Computed values

optPBE-vdW run on Pt3Cu [R-3m], (11-20) surface, 4.1 Å film (remark: doubtful: it includes the strain energy of another functional's geometry) finished: surface energy per unit area = 2.05 J/m²